Task: estimate the r2SCAN+U result for MnInTeO6 (Pc, no. 7).
Answer: nearest neighbours (Te–O) 1.90 Å, nearest neighbours (Mn–O) 1.92 Å and nearest neighbours (In–O) 2.10 Å

Task: estimate the r2SCAN result for Na4BeAlSi4O12Cl (I-4).
Answer: nearest neighbours (Si–O) 1.59 Å, nearest neighbours (Be–O) 1.63 Å, nearest neighbours (Al–O) 1.75 Å, nearest neighbours (Na–O) 2.29 Å and nearest neighbours (Na–Cl) 2.70 Å

Q: What does r2SCAN give for MgPtF6 (R-3, no. 148)?
A: The nearest neighbours (Pt–F) is 1.94 Å and the nearest neighbours (Mg–F) is 1.99 Å.

Q: What does r2SCAN give for Pb2TeO5 (C2/c)?
A: The nearest neighbours (Te–O) is 1.90 Å and the nearest neighbours (Pb–O) is 2.38 Å.

Q: What does r2SCAN give for Sr2Cu2TeSeF2 (P4mm)?
A: The nearest neighbours (Sr–F) is 2.48 Å, the nearest neighbours (Cu–Se) is 2.53 Å and the nearest neighbours (Cu–Te) is 2.65 Å.

Task: estimate the r2SCAN result for TiSn2O6 (P42/mnm).
Answer: nearest neighbours (Ti–O) 1.97 Å and nearest neighbours (Sn–O) 2.06 Å

Task: estimate the r2SCAN+U result for CoGeF6 (R-3, no. 148).
Answer: nearest neighbours (Ge–F) 1.80 Å and nearest neighbours (Co–F) 2.04 Å

Task: estimate the r2SCAN+rVV10 result for BaSeS2 (P-421m).
Answer: nearest neighbours (Se–S) 2.23 Å and nearest neighbours (Ba–S) 3.25 Å

Q: What does r2SCAN give for Ca2PdO4 (Pbam, no. 55)?
A: The nearest neighbours (Pd–O) is 2.01 Å and the nearest neighbours (Ca–O) is 2.29 Å.

Q: What does r2SCAN give for La2MnTiS6 (P2_1/c, no. 14)?
A: The nearest neighbours (Ti–S) is 2.41 Å, the nearest neighbours (Mn–S) is 2.48 Å and the nearest neighbours (La–S) is 2.86 Å.

Q: What does r2SCAN give for Cu2OCl2 (Fddd, no. 70)?
A: The nearest neighbours (Cu–O) is 1.95 Å and the nearest neighbours (Cu–Cl) is 2.26 Å.

Q: What does r2SCAN give for RbBaPO4 (Pnma)?
A: The nearest neighbours (P–O) is 1.55 Å, the nearest neighbours (Ba–O) is 2.74 Å and the nearest neighbours (Rb–O) is 2.90 Å.